{"compound": "fluorinated monoclinic HfO2(001) with 7.6 bridging F per nm²", "system": "recoil ejection of Hf from the surface, kick 25° from the outward normal at a random open azimuth to the Hf atom, which has 4 Hf-O and 2 Hf-F bonds to the surface and lies 1.13 Å below the highest atom, 1.06 nm² cell at 0 K", "method": "r²SCAN+rVV10 on r²SCAN geometries", "remark": "not checked against measurements", "single-point removal energy of neutral Hf with no geometry optimization [eV]": 25.73}